* cubic BeZrIrAl intermetallic (space group F-43m): HSEsol theoretical lowest direct bandgap 1.691 eV, directional harmonic mean hole mass ⟨1/m_h*⟩⁻¹ 0.444 m₀